First-principles data

Formula & Symmetry & System & Method & Remark & Energy of formation for net charge +4 with the electron chemical potential at the VBM [eV] & Energy of formation for net charge +3 with the electron chemical potential at the VBM [eV] \\
\hline
rhombohedral YOF & R-3m & interstitial Au, in the growth that favours it most, with chemical potentials relative to the elements of 0 eV for Au & r²SCAN with HSE06 band edges & a lower state may be missing; an unsure finite-size correction; not checked against measurements & -1.08 & -0.60 \\